DFT results

Compound; Space group; Method; Remark; Mg4STe3–Hg4STe3 mixing energy (R3m endmembers as reference) [meV/atom]
ordered Mg0.5Hg0.5S0.25Te0.75; Pm, no. 6; r²SCAN0; doubtful: it includes the strain energy of another functional's geometry; 3.313